Simulation summary

rev-vdW-DF2//r2SCAN+rVV10 gives the reaction AsH2C(CH3)3(g) + CH3* → AsHC(CH3)3* + CH4(g) (exchange with a surface group; the molecule's H atom bonds to the surface group's C atom, and the rest of the molecule stays on the surface) at a surface Ga atom on GaAs(001)-c(4×4)α, otherwise clean (one neighbouring As carries H, the dimer sits mid-block, 1.28 nm² cell) (remark: not checked against measurements) an activation barrier (from the adsorbed state) of 1.47 eV, a transition-state energy (relative to the separated reactants) of 0.68 eV and a reverse barrier (from the adsorbed products) of 1.07 eV.
r2SCAN+rVV10 gives AlN(0001), with three F for every four top Al atoms, after replacing 2.0 N per nm² by 3 F each (1.00 nm² cell) (remark: a rebuilt layer, which a real surface needn't reach; the polar slab has an unscreened field) a mean Bader charge before the modification (lifted surface Al bonded to 1 F of the added atoms) of 2.52 e, a mean Bader charge after the modification (lifted surface Al bonded to 1 F of the added atoms) of 2.63 e, a mean length of the intact back bonds to F before the modification (lifted surface Al bonded to 1 F of the added atoms) of 2.120 Å and a mean length of the intact back bonds to F after the modification (lifted surface Al bonded to 1 F of the added atoms) of 1.726 Å.
RPBE//r2SCAN+rVV10 predicts that the reaction Zn(C2H5)2(g) + NH2* → NH(ZnC2H5)* + C2H6(g) (exchange with a surface group; the two bonds swap partners) at a surface Ga atom on otherwise H-covered GaN(0001) (H on three top atoms in four, a neighbouring Ga bears H, 1.05 nm² cell) (remark: not checked against measurements; a barrierless path may exist; a higher saddle may lie on the way; the saddle covers only a later part of the step; the saddle covers only part of the step; the surface rearranged as it relaxed) has a reverse barrier (from the adsorbed products) of 0.59 eV.
RPBE//rev-vdW-DF2 predicts that Ir(MeCp)(cod) adsorbed on Ir(211) precovered with 1.1 (MeCp) per nm² (1.82 nm² cell, cod: 1,5-cyclooctadiene) (remark: the same calculation in rev-vdW-DF2 missed its lab check on clean surfaces; an adsorbate's ring lies on the surface, and has nearly left its metal) has an adsorption energy (negative if bound) of -0.30 eV.
RPBE predicts that the O_{S}–Cl_{S} complex in 2H-MoS₂ (P6₃/mmc) (2H phase, experimental lattice constants, charge state +1, C_3v symmetry) has a mean distance from O to 3 Mo neighbours (for the defect's O) of 2.067 Å.
RPBE//rev-vdW-DF2 gives HCO(ads) on RuAl(110) with Al/Ru termination (remark: the same calculation in rev-vdW-DF2 missed its lab check) a formation energy (against CH4(g), H2O(g) and H2(g)) of 1.46 eV.
DFT-r2SCAN predicts that an O atom (bonded to 2 In and 1 Ga; 3.77 Å from the defect) at an O vacancy (charge +2; the missing O was bonded to 2 Ga; nearest metals Ga at 2.2 Å, Ga at 2.7 Å, Ga at 2.9 Å, In at 3.4 Å and In at 3.5 Å) in amorphous In-Ga-O with In:Ga = 1:2 (remark: not checked against measurements; a learned potential made the glass; without the cell's charged background, about 0.2 eV higher per unit of positive charge; with the core hole its sign may differ) has an initial-state O 1s binding-energy shift (relative to its element's mean in the defect-free film) of -0.13 eV and an initial-state O 1s binding-energy shift (relative to the same atom without the defect) of 0.03 eV.
DFT-PBEsol predicts that P42/nmc tetragonal ZrO₂, Ho on 6.25% of cation sites, compensating O vacancies on 1.56% of O sites (fully relaxed, single Zr₃₀Ho₂O₆₃ SQS) (remark: the same calculation in r2SCAN+rVV10 missed its lab check) has a mean static permittivity (at fixed strain) of 43.5, a lowest principal static permittivity (at fixed strain) of 22.5, a middle principal static permittivity (at fixed strain) of 53.0 and a highest principal static permittivity (at fixed strain) of 54.9.
r2SCAN+rVV10 gives an N atom (bonded to 2 C and Si; accepting an H bond from O) of intact adsorbed SiH2(NEt2)2 on hydroxylated monoclinic ZrO₂(1̄11) surface (4.5 bridging OH/nm²) (adsorbed at an areal density of 0.75/nm²) (remark: a bond of the surface opens) a bond length N-C of 1.47 Å, a bond length N-Si of 1.76 Å, a hydrogen-bond length from H to its acceptor (accepted from O) of 1.90 Å and a height above the adsorbate-free surface's top heavy atom of 1.7 Å.
DFT-r2SCAN gives an In atom (bonded to 5 O; 2.84 Å from the defect) at an O vacancy holding one H (charge +1; as H on metal; the missing O was bonded to 3 In and 1 Zn; nearest metals Zn at 1.9 Å, In at 2.1 Å, In at 2.2 Å, In at 2.8 Å and Zn at 3.0 Å) in amorphous In-Ga-Zn oxide (In:Ga:Zn = 5:1:3) (remark: such values missed their lab check, which had only other elements; a learned potential made the glass) a quadrupole coupling C_Q of ¹¹⁵In of -334 MHz and a field-gradient asymmetry η of 0.25.
harmonic transition-state theory on optB88-vdW//rev-vdW-DF2 gives the reaction Co(CH₂CHCH₂)(CO)₃* → Co(CO)₃* + CH₂CHCH₂* on Si-terminated CoSi₂(111) precovered with 2.7 N(CH₃)₂ per nm² (1.49 nm² of surface per periodic cell) (remark: the same calculation in rev-vdW-DF2 missed its lab check on clean surfaces' barriers; the path may rise further; a lower path may have been missed; only an estimate, as no saddle converged; may be too fast, as any rise to the separated fragments isn't counted) a log10 of the forward rate constant in s⁻¹ (200 °C) of 3.1, a log10 of the forward rate constant in s⁻¹ (300 °C) of 4.8, a log10 of the forward rate constant in s⁻¹ (400 °C) of 6.1 and a log10 of the reaction probability per collision from the gas (300 °C, if the layer doesn't block it) of -4.7.
PW6B95-D3(BJ)//ωB97X-D3(BJ) gives the gas-phase protolysis Ru(CH2CHCH2)2(cod) + CH3OH → Ru(CH2CHCH2)(CH3O)(cod) + CH3CHCH2 (cod: 1,5-cyclooctadiene) (remark: the same calculation in ωB97M-V missed its lab check on transition metals' reaction enthalpies) a reaction enthalpy at 298 K of 57.3 kJ/mol.
DFT-HSE06 predicts that interstitial Ar in rock-salt PbSe (Fm-3m) (remark: a lower state may be missing; this method missed its lab check) has an only stable charge of 0.00 e.
DFT-r2SCAN gives the oxygen vacancy with an added nitrogen atom near the interface of orthorhombic Hf₀.₅Zr₀.₅O₂(100) deposited on amorphous Al₂O₃ (a-Al₂O₃ side of interface 1, d = 0.7 Å) (remark: one site in one model; the defect moves or rebonds away from this site; includes a wider rearrangement of the stack; the same calculation in HSE06 missed its lab check) a transition level above valence band of orthorhombic Hf0.5Zr0.5O2 (+2/+1) of 1.08 eV and a transition level above valence band of orthorhombic Hf0.5Zr0.5O2 (+1/-1) of 1.87 eV.
DFT-r2SCAN gives the Sr_{Hf}–N_{O} complex in ordered Hf₀.₅Zr₀.₅O₂ (Pc) (ferroelectric orthorhombic phase with alternating (001) planes of Hf and Zr, q = +1, at the O site neighboring 2 Hf at 2.04–2.13 Å and 1 Zr at 2.17 Å) a Bader charge of Hf (one atom 3.8 Å from the defect's centre) of 2.65 e, a Bader charge of O (one atom 4.3 Å from the defect's centre) of -1.34 e and a Bader charge of O (one atom 4.9 Å from the defect's centre) of -1.31 e.
finite-field PBEsol gives those unreacted N-H bonds that were held in place (15 per cell) around the step Ru(dmbd)(CO)3 → Ru(dmbd)(CO)2* + CO (dmbd = 2,3-dimethylbutadiene) on β-phase Si₃N₄ (0001) surface with areal densities of 6.0 NH₂/nm² and 6.0 NH/nm² (cell covering 1.5 square nanometres) (remark: not checked against measurements; the product may have lower forms; each bond is taken as a local mode) a summed infrared intensity of their stretches (after the step, field normal to the surface) of 143 km/mol.